Calculated properties

r2SCAN+rVV10 run on BaLa2MgSe5 (Pnma) finished: net moment = 0.00 μB per atom
r2SCAN run on Sr2Pa2O7 (P21) finished: net moment = 0.00 μB per atom
r2SCAN run on Zn2PCl (No. 122) finished: net moment = 0.00 μB per atom
r2SCAN run on Li4SrAl2N4 (P21/c) finished: net moment = 0.00 μB per atom